Calculated properties

CdPbGeAsP (P1, #1), (100) surface | r2SCAN | surface energy: 0.43 J/m²